Simulation summary

With GGA-PBEsol, we obtain for Zr4CN3 [Amm2] (on the lattice of Nb4CN3) an electron-phonon mass enhancement parameter λ of 0.691 and a mean free path of electrons at 300 K of 3.131 nm.
Calculations on GdAlO3 [R-3c] with HSE06+BSE (remark: doubtful) yield an E_b (lowest direct exciton) of 1.000 eV, a first bright exciton energy E_X of 5.517 eV and a n at 589 nm including e–h interaction of 1.950.